Calculated properties

crystal	case	method	remark	result
product complex of the gas-phase reaction Si(CH3)3(NHSi(CH3)3) + HOSiH2OSiH2OH → Si(CH3)3(OSiH2OSiH2OH) + Si(CH3)3(NH2)	singlet; second reactant: a molecular model of a pair of neighbouring silanols; surface modeled: silica	ωB97X-D3(BJ)	-	Si-N distance (bond that the reaction breaks) 4.20 Å; Si-N Mayer bond order (bond that the reaction breaks) 0.00; H-O distance (bond that the reaction breaks) 2.20 Å; H-O Mayer bond order (bond that the reaction breaks) 0.03; Si-O distance (bond that the reaction forms) 1.66 Å; Si-O Mayer bond order (bond that the reaction forms) 1.02
first intermediate (INT1) of H$_{2}$SO$_{4}$-promoted hydrolytic Si–N scission in the SiN_x model cluster Si(OH)$_{3}$-N(SiH$_{3}$)$_{2}$ in water	3 further explicit waters, etchant at 1 mol/L, its parts already together, associative path; at this point: adduct	B3LYP-D4/C-PCM	-	Si-N distance (bond to the leaving group) 1.982 Å
intermediate in the aqueous cleavage of the Si-N bond of Si(OH)3-N(SiH3)2 (a cluster model of silicon nitride) by H2SO4	3 further explicit waters, etchant at 1 mol/L, its parts already together, associative path; at this point: adduct	B3LYP-D4/C-PCM	-	Si-N distance (bond to the leaving group) 1.986 Å
the third transition state in the aqueous cleavage of the Si-N bond of Si(OH)3-NHSiH3 (a cluster model of silicon nitride) by H2O2 (keeping its O-O bond)	3 further explicit waters, etchant at 1 mol/L, associative path; at this point: Si-N breaks	B3LYP-D4/C-PCM	-	Si-N distance (bond to the leaving group) 2.603 Å; magnitude of the imaginary frequency 93 cm-1
the first intermediate in the aqueous cleavage of the Si-N bond of Si(NH2)3-NHSiH3 (a cluster model of silicon nitride) by NH2O⁻	3 further explicit waters, etchant at 1 mol/L, associative path; at this point: adduct	B3LYP-D4/C-PCM	-	Si-N distance (bond to the leaving group) 1.778 Å; Si-O distance (new bond) 1.830 Å; angle between the new bond and the bond to the leaving group 82 degrees
third transition state in the aqueous cleavage of the Si-N bond of Si(NH2)2F-NHSiH3 (a cluster model of silicon nitride) by H2O2 (keeping its O-O bond)	3 further explicit waters, etchant at 1 mol/L, associative path; at this point: 2 H transfers	B3LYP-D4/C-PCM	-	Si-N distance (bond to the leaving group) 1.719 Å; magnitude of the imaginary frequency 555 cm-1
second transition state in the aqueous cleavage of the Si-N bond of Si(OH)-NH at a corner of the cage Si4(NH)6, whose other corners bear H (a cluster model of silicon nitride) by water (helped by H3PO4)	3 further explicit waters, etchant at 1 mol/L, associative path; at this point: H transfer	B3LYP-D4/C-PCM	-	Si-N distance (bond to the leaving group) 1.798 Å; magnitude of the imaginary frequency 390 cm-1
reactant complex of the gas-phase reaction Si(CH3)2(N(CH3)2)2 + Si(OH)(CH3)(OSiH3)2 → Si(CH3)(OSiH3)2(OSi(CH3)2(N(CH3)2)) + HN(CH3)2	singlet; second reactant: a molecular model of a silanol beside a methyl; surface modeled: a low-k organosilicate	ωB97X-D3(BJ)	-	Si-N distance (bond that the reaction breaks) 1.77 Å; Si-N Mayer bond order (bond that the reaction breaks) 0.92; H-O distance (bond that the reaction breaks) 1.00 Å; H-O Mayer bond order (bond that the reaction breaks) 0.83; Si-O distance (bond that the reaction forms) 3.56 Å; Si-O Mayer bond order (bond that the reaction forms) 0.04
first transition state in the aqueous cleavage of the Si-N bond of SiCl(OH)2-NHSiH3 (a cluster model of nitride with leftover Cl) by OH⁻	3 further explicit waters, etchant at 1 mol/L, associative path; at this point: Si-O forms and H transfer	B3LYP-D4/C-PCM	-	Si-N distance (bond to the leaving group) 1.716 Å; magnitude of the imaginary frequency 147 cm-1; Si-O distance (forming bond) 2.580 Å; angle between the forming bond and the bond to the leaving group 83 degrees
second transition state in the aqueous cleavage of the Si-N bond of Si(OH)3-NHSiF3 (a cluster model of silicon nitride) by HF with H3O⁺	3 further explicit waters, etchant at 1 mol/L, its parts already together, associative path; at this point: H transfer	B3LYP-D4/C-PCM	-	Si-N distance (bond to the leaving group) 1.744 Å; magnitude of the imaginary frequency 319 cm-1
the second transition state in the aqueous cleavage of the Si-N bond of Si(NH2)3-NHSiH3 (a cluster model of silicon nitride) by H2F3⁻	3 further explicit waters, etchant at 1 mol/L, associative path; at this point: 2 H transfers	B3LYP-D4/C-PCM	-	Si-N distance (bond to the leaving group) 1.811 Å; magnitude of the imaginary frequency 844 cm-1
third intermediate in the aqueous cleavage of the Si-N bond of Si(NH2)2F-NHSiH3 (a cluster model of silicon nitride) by acid hydrolysis with H3O⁺	3 further explicit waters, etchant at 1 mol/L, associative path; at this point: adduct	B3LYP-D4/C-PCM	-	Si-N distance (bond to the leaving group) 1.732 Å; Si-O distance (new bond) 1.638 Å; angle between the new bond and the bond to the leaving group 123 degrees
first transition state in the aqueous cleavage of the Si-N bond of Si(NH2)F2-N(SiH3)2 (a cluster model of silicon nitride) by water	3 further explicit waters, in pure water, associative path; at this point: Si-O forms	B3LYP-D4/C-PCM	-	Si-N distance (bond to the leaving group) 1.705 Å; magnitude of the imaginary frequency 65 cm-1; Si-O distance (forming bond) 2.579 Å; angle between the forming bond and the bond to the leaving group 80 degrees
first transition state in the aqueous cleavage of the Si-N bond of Si(NH2)3-NHSiH3 (a cluster model of silicon nitride) by HF with H3PO4	3 further explicit waters, etchant at 1 mol/L, its parts already together, associative path; at this point: Si-F forms	B3LYP-D4/C-PCM	the vibrations don't confirm a saddle	Si-N distance (bond to the leaving group) 1.682 Å; magnitude of the imaginary frequency 24 cm-1; Si-F distance (forming bond) 2.612 Å; angle between the forming bond and the bond to the leaving group 77 degrees
first intermediate formed when aqueous H$_{3}$PO$_{4}$ cleaves the Si-N bond of the silicon nitride model cluster Si(NH$_{2}$)(OH)$_{2}$-NHSiH$_{3}$	3 further explicit waters, etchant at 1 mol/L, associative path; at this point: adduct	B3LYP-D4/C-PCM	-	Si-N distance (bond to the leaving group) 1.728 Å
first intermediate in the aqueous cleavage of the Si-N bond of Si(NH2)3-NHSiH3 (a cluster model of silicon nitride) by H3PO4 with H3O⁺	3 further explicit waters, etchant at 1 mol/L, its parts already together, associative path; at this point: adduct	B3LYP-D4/C-PCM	-	Si-N distance (bond to the leaving group) 1.721 Å; Si-O distance (new bond) 1.692 Å; angle between the new bond and the bond to the leaving group 118 degrees